crystal; symmetry; functional; C44 [GPa]; Poisson's ratio (Voigt–Reuss–Hill average); empirical-model Hv [GPa]; speed of sound (longitudinal, polycrystalline) [km/s]; polycrystalline transverse sound velocity [km/s]; elastic-constant Debye temperature TD [K]
Al₅AsSb₄; I-4m2; PET-MAD-S 1.6 (machine-learned potential); 39.63; 0.265; 4.498; 4.764; 2.692; 293.0